Calculated properties

DFT-r2SCAN run on CuGaSeS [No. 24] finished: mass that the first step gives off as Se = 16.2 %